{"formula": "Ca3Pd", "sg": "Pnma", "case": "r2SCAN structure, axes c < a < b", "xc": "r²SCAN + Boltzmann transport with a constant relaxation time", "remark": "this method missed its lab check on Hall coefficients for a constant mean free path; the mean Hall coefficient's sign depends on the scattering that is assumed", "ordinary weak-field Hall coefficient at 295 K (negative if electron-like) (field along a) [×10⁻¹⁰ m³/C]": -2.78, "ordinary weak-field Hall coefficient at 295 K (negative if electron-like) (field along b) [×10⁻¹⁰ m³/C]": -2.27, "ordinary weak-field Hall coefficient at 295 K (negative if electron-like) (field along c) [×10⁻¹⁰ m³/C]": 4.17, "ordinary weak-field Hall coefficient at 295 K (negative if electron-like) (averaged over directions) [×10⁻¹⁰ m³/C]": -0.294}
{"formula": "AlN", "sg": "P63mc", "case": "wurtzite structure, in tension along [2-1-10], other stresses relaxed", "xc": "DFT (r2SCAN)", "lowest phonon frequency (over a small supercell's wavevectors without the translations, negative if imaginary, at 15% tensile strain) [THz]": 5.49}
{"formula": "CH2OH on Mo(110)", "xc": "rev-vdW-DF2", "remark": "this method missed its lab check", "formation energy (against CH4(g), H2O(g) and H2(g)) [eV]": 0.48}
{"formula": "alpha-silicon nitride", "case": "Sr dopant on a Si site (Sr_Si), on the 6c site with 4 N neighbours at a mean 1.74 Å, in the growth that favours it most, with chemical potentials relative to the elements of -2.25 eV for Sr and -1.6 eV for Si", "xc": "r²SCAN with HSE06 band edges + a polaron self-interaction correction", "remark": "not converged with the cell's size; not checked against measurements", "formation energy with Fermi level at valence band top (charge -1) [eV]": 7.79, "formation energy with Fermi level in mid gap [eV]": 4.73}
{"formula": "monoclinic (P21/c) ZrO2 with La on 6.25% of the cation sites, Si on 3.12% of the cation sites and compensating vacancies on 1.56% of the O sites", "case": "stress-free, one quasi-random Zr29La2SiO63 cell", "xc": "DFT (r2SCAN)", "remark": "not checked against measurements; the monoclinic phase is strongly distorted", "energy relative to the polar Pca21 phase [meV per formula unit]": -31.8}
{"formula": "W/1H-MoS2 free-standing monolayer with one S2 double vacancy, both S atoms of a column removed (one W atom)", "xc": "r²SCAN+rVV10", "remark": "this method missed its lab check", "binding energy (at its deepest site, against the free atom, positive if bound) [eV]": 5.13, "energy relative to the free atom (at the transition state for passing through) [eV]": -2.28, "energy relative to bulk W (at its deepest site) [eV]": 3.23, "energy relative to bulk W (at the transition state for passing through) [eV]": 6.08, "energy relative to an adatom on the pristine sheet (at its deepest site) [eV]": -3.20, "energy relative to an adatom on the pristine sheet (at the transition state for passing through) [eV]": -0.35}
{"formula": "gas-phase reaction TaO(NH2)3 → TaO(NH2)2 + NH2", "xc": "a collision-limit estimate on PBE0-D3(BJ)", "remark": "not checked against measurements; a structure keeps a stray imaginary mode", "log10 of an upper bound on the high-pressure rate constant in s⁻¹ (200 °C)": -27.9, "log10 of an upper bound on the high-pressure rate constant in s⁻¹ (300 °C)": -19.9, "log10 of an upper bound on the high-pressure rate constant in s⁻¹ (400 °C)": -14.3}
{"formula": "the gas-phase abstraction Mo(N(CH3)2)4 + OH → Mo(CH3NCH2)(N(CH3)2)3 + H2O", "xc": "r²SCAN-D4//ωB97X-D3(BJ)", "remark": "the same calculation in ωB97M-V missed its lab check on activation energies; spin-contaminated; part of the path wasn't followed, so the barrier may be higher", "activation enthalpy at 298 K (from separated reactants, doublet path) [kJ/mol]": -194.6}
{"formula": "Lu5Si3C", "sg": "P63/mcm", "case": "r2SCAN structure", "xc": "DFT (PBEsol)", "mean Fermi velocity [×10⁵ m/s]": 2.88}
{"formula": "isolated neutral O–V atom pair", "case": "lowest electronic state found, spin-unrestricted", "xc": "scalar-relativistic r²SCAN", "net number of unpaired spins (0.125 Å apart)": 1, "net number of unpaired spins (0.15 Å apart)": 1, "net number of unpaired spins (0.2 Å apart)": 1, "net number of unpaired spins (0.25 Å apart)": 1, "net number of unpaired spins (0.3 Å apart)": 1, "net number of unpaired spins (0.35 Å apart)": 1}
{"formula": "an isolated pair of neutral Cs atoms", "case": "lowest electronic state found, relative to the separate atoms", "xc": "scalar-relativistic PBE0", "remark": "not checked against measurements", "interaction energy (0.8 Å apart) [eV]": 826.0, "interaction energy (0.9 Å apart) [eV]": 539.2, "interaction energy (1 Å apart) [eV]": 361.9, "interaction energy (1.1 Å apart) [eV]": 252.1, "interaction energy (1.2 Å apart) [eV]": 180.7, "interaction energy (1.3 Å apart) [eV]": 132.0}
{"formula": "polar orthorhombic (Pca21) Hf0.5Zr0.5O2", "case": "(111) film at +3% biaxial strain, one quasi-random Hf16Zr16O64 cell, uniform polarization reversal through the tetragonal structure", "xc": "DFT (r2SCAN)", "remark": "the same calculation in r2SCAN+rVV10 missed its lab check; the tetragonal structure is no minimum here, so the path may pass by others; real films switch at far lower fields", "intrinsic coercive field from the path's steepest slope (forward) [MV/cm]": 15.7, "intrinsic coercive field from the path's steepest slope (backward) [MV/cm]": 5.2}
{"formula": "Si3Ge in the P-4m2 structure with 12.5% Te occupancy of the Ge sublattice (1.5×10²¹ cm⁻³)", "case": "ordered alloy, periodic array of neutral dopants, at the undoped r2SCAN lattice, no spin-orbit coupling", "xc": "HSE06 on r²SCAN geometries", "remark": "not checked against measurements; the sampled k-points may miss some valleys", "Fermi level above the conduction band edge (undoped host with as many electrons in jellium) [eV]": 0.746}
{"formula": "reaction In(PH3)(g) + e⁻ → In(g) + PH3⁺(g) + 2e⁻", "xc": "CCSD(T)//ωB97X-D3(BJ)", "remark": "not checked against measurements", "thermochemical threshold energy at 0 K [eV]": 9.84}
{"formula": "t-tellurium", "case": "substitutional I impurity (I_Te), with the pure elements as reservoirs", "xc": "hybrid DFT (HSE06)", "remark": "an unsure finite-size correction; not checked against measurements", "formation energy with Fermi level in mid gap [eV]": 0.53, "most stable charge with Fermi level in mid gap [e]": 1, "formation energy with Fermi level at valence band top (charge +1) [eV]": 0.17, "formation energy with Fermi level at valence band top (charge 0) [eV]": 0.80}
{"formula": "hydrogenated amorphous silicon carbonitride (a-SiCN:H, 39 at.% H, Si36N22C28H54 cell)", "case": "reaction Si-C + HBr → Si-Br + H-C of one molecule with one Si-C bond, lowest found in a search over such bonds", "xc": "rev-vdW-DF2 on r²SCAN+rVV10 geometries", "remark": "the same calculation in r2SCAN+rVV10 missed its lab check on reaction energies; the glass is a bond-switching model", "reaction energy (from the free gas and the empty glass, negative if favourable) [eV]": -1.43}
{"formula": "V_O defect in amorphous In-Ga oxide, In/Ga = 1/2", "case": "180-atom sample no. 1, Fermi level at the conduction band minimum, against ½O2", "xc": "HSE06 (relaxed in HSE06)", "remark": "a learned potential made the glass; not checked against measurements", "formation energy at the most stable site (charge 0) [eV]": 2.55}
{"formula": "one W atom on free-standing monolayer 1H-WS2 with a vacancy of one W and three of its S neighbours (cut from the upper face)", "xc": "RPBE on r²SCAN+rVV10 geometries", "remark": "not checked against measurements; the top is a crossing of two electronic states; assumes that the spin changes freely; leaving the opening costs more", "barrier to pass through the sheet from where it lands (from below) [eV]": 0.92}
{"formula": "beta-gallium oxide", "sg": "C2/m", "case": "W dopant on a Ga site (W_Ga), on the Ga site with 6 O neighbours at a mean 2.00 Å, net spin 0 μB at charge +3 and 1 μB at charge +2", "xc": "hybrid DFT (HSE06)", "remark": "the host also self-traps holes; such values missed their lab check", "emission width at 0 K (hole capture at charge +2) [eV]": 0.54}
{"formula": "F⁻ attack on a Si(NH2)3-N(CH3)SiH3 cluster representing SiCN with Si–N bond rupture in aqueous medium", "case": "3 further explicit waters, etchant at 1 mol/L, associative path", "xc": "ωB97M-V/SMD//B3LYP-D4", "remark": "this method missed its lab check; ωB97M-V's Si-N barriers are far below those from measured etch rates", "Gibbs energy barrier at 25 °C (largest rise from the reactants or any minimum reached first) [kJ/mol]": 78.7, "log10 of the Eyring rate per bond in s⁻¹ (25 °C, 1 mol/L of etchant)": -1.0, "log10 of the second-order Eyring rate constant per bond in L mol⁻¹ s⁻¹ (25 °C, dilute limit)": -1.0}
{"formula": "Mo_3 cluster on graphene", "case": "lowest form found, unreacted with the surface", "xc": "rev-vdW-DF2", "remark": "the same calculation in r2SCAN+rVV10 missed its lab check", "binding energy per atom against isolated adatoms (positive if bound) [eV]": 2.67, "energy to detach one atom as an isolated adatom [eV]": 3.84, "energy per atom relative to the bulk metal [eV]": 3.70, "binding energy per atom against free atoms (positive if bound) [eV]": 3.06}
{"formula": "(-111)-oriented monoclinic HfO2 after surface hydroxylation (2.3 × 10¹⁴ terminal and 2.3 × 10¹⁴ bridging OH groups/cm²)", "case": "surface Hf atom (bonded to 6 O; 1.9 Å below the surface's top heavy atom; one of 6 alike)", "xc": "r²SCAN on r²SCAN+rVV10 geometries", "Bader charge of Hf (ground state) [e]": 2.62, "Bader charge of Hf (with the core hole, counting its charge) [e]": 2.76}
{"formula": "the reaction Mo(OH)* → Mo* + OH* on Si-terminated Mo5Si3(110)", "xc": "harmonic transition-state theory on RPBE//rev-vdW-DF2", "remark": "an earlier saddle may be higher", "log10 of the forward rate constant in s⁻¹ (200 °C)": -0.4, "log10 of the forward rate constant in s⁻¹ (300 °C)": 1.8, "log10 of the forward rate constant in s⁻¹ (400 °C)": 3.3, "log10 of the backward rate constant in s⁻¹ (300 °C, per site at unit coverages)": 10.5}
{"formula": "interstitial Ir in amorphous Ti42C17N41", "case": "relaxed from the largest voids, mean over sites", "xc": "RPBE on r²SCAN geometries", "remark": "the same calculation in r2SCAN missed its lab check; a learned potential made the glass; single hops understate the barrier to diffusion", "barrier of the easiest single hop [eV]": 1.26, "solution energy at the easiest hop's saddle (against bulk Ir) [eV]": 2.22}